Task: estimate the PBEsol on r2SCAN geometries result for Rh migration by the vacancy mechanism in NiAl (Pm-3m) (on Ni's site, paired with a vacancy of Ni) (remark: the same calculation in r2SCAN missed its lab check).
Answer: extrinsic diffusion activation energy (fixed vacancy concentration) 3.05 eV

Task: estimate the PBEsol on r2SCAN geometries result for vacancy-mediated cobalt diffusion in titanium silicon carbide (P6_3/mmc) (occupying the Si lattice site, associated with a missing Si atom) (remark: the same calculation in r2SCAN missed its lab check; a lower path may be missing).
Answer: extrinsic diffusion activation energy (fixed vacancy concentration) 0.72 eV

Task: estimate the r²SCAN result for vacancy-mediated cobalt diffusion in TiAlN2 (I4_1/amd) (ordered compound, not a random alloy, X_N–V_N pair (X = migrating atom)) (remark: this method missed its lab check; a lower path may be missing).
Answer: extrinsic diffusion activation energy (fixed vacancy concentration) 2.46 eV

Task: estimate the r²SCAN result for Al migration by the vacancy mechanism in Ti2CN (I41/amd) (an ordered alloy, on Ti's site, paired with a vacancy of Ti) (remark: this method missed its lab check).
Answer: extrinsic diffusion activation energy (fixed vacancy concentration) 4.19 eV

Q: What does r²SCAN give for vacancy-mediated platinum diffusion in ruthenium aluminide (Pm-3m) (occupying the Ru lattice site, associated with a missing Ru atom) (remark: this method missed its lab check)?
A: The extrinsic diffusion activation energy (fixed vacancy concentration) is 2.19 eV.

Task: estimate the optB86b-vdW on r2SCAN geometries result for vacancy-mediated platinum diffusion in titanium carbide (Fm-3m) (occupying the C lattice site, associated with a missing C atom) (remark: the same calculation in r2SCAN missed its lab check).
Answer: extrinsic diffusion activation energy (fixed vacancy concentration) 2.52 eV

Q: What does r²SCAN give for vacancy-mediated indium diffusion in titanium trialuminide (I4/mmm) (occupying the Al lattice site, associated with a missing Al atom) (remark: this method missed its lab check; an upper bound)?
A: The extrinsic diffusion activation energy (fixed vacancy concentration) is 0.79 eV.

Task: estimate the RPBE on r2SCAN geometries result for vacancy-mediated silicon diffusion in copper dialuminide (I4/mcm) (occupying the Al lattice site, associated with a missing Al atom) (remark: the same calculation in r2SCAN missed its lab check; an upper bound).
Answer: extrinsic diffusion activation energy (fixed vacancy concentration) 0.64 eV

Task: estimate the PBEsol on r2SCAN geometries result for vacancy-mediated silicon diffusion in tantalum nitride (P-6m2) (occupying the Ta lattice site, associated with a missing Ta atom) (remark: the same calculation in r2SCAN missed its lab check; a structure wasn't relaxed in its final electronic state).
Answer: extrinsic diffusion activation energy (fixed vacancy concentration) 2.76 eV

Task: estimate the r²SCAN result for vacancy-mediated aluminum diffusion in ditantalum nitride (P-31m) (occupying the Ta lattice site, associated with a missing Ta atom) (remark: this method missed its lab check).
Answer: extrinsic diffusion activation energy (fixed vacancy concentration) 3.41 eV

Q: What does PBEsol on r2SCAN geometries give for vacancy-mediated tungsten diffusion in titanium diboride (P6/mmm) (occupying the Ti lattice site, associated with a missing Ti atom) (remark: the same calculation in r2SCAN missed its lab check; may not be converged with the cell's size)?
A: The extrinsic diffusion activation energy (fixed vacancy concentration) is 7.40 eV.

Q: What does optB86b-vdW on r2SCAN geometries give for Au migration by the vacancy mechanism in MoSi2 (I4/mmm) (on Mo's site, paired with a vacancy of Mo) (remark: the same calculation in r2SCAN missed its lab check; may not be converged with the cell's size; an upper bound)?
A: The extrinsic diffusion activation energy (fixed vacancy concentration) is 5.49 eV.

Q: What does RPBE on r2SCAN geometries give for vacancy-mediated gallium diffusion in titanium disilicide (Fddd) (substitutional on the Si site, paired with V_Si, lattice parameters a < b < c) (remark: the same calculation in r2SCAN missed its lab check)?
A: The extrinsic diffusion activation energy (fixed vacancy concentration) is 0.53 eV.

Task: estimate the RPBE on r2SCAN geometries result for vacancy-mediated gold diffusion in cobalt disilicide (Fm-3m) (occupying the Si lattice site, associated with a missing Si atom) (remark: the same calculation in r2SCAN missed its lab check).
Answer: extrinsic diffusion activation energy (fixed vacancy concentration) 0.40 eV

Q: What does RPBE on r2SCAN geometries give for vacancy-mediated copper diffusion in pentatitanium trisilicide (P6_3/mcm) (occupying the Ti lattice site, associated with a missing Ti atom) (remark: the same calculation in r2SCAN missed its lab check)?
A: The extrinsic diffusion activation energy (fixed vacancy concentration) is 2.20 eV.

Q: What does RPBE on r2SCAN geometries give for vacancy-mediated molybdenum diffusion in tantalum disilicide (P6_222) (occupying the Ta lattice site, associated with a missing Ta atom) (remark: the same calculation in r2SCAN missed its lab check; an upper bound; a lower path may be missing)?
A: The extrinsic diffusion activation energy (fixed vacancy concentration) is 5.29 eV.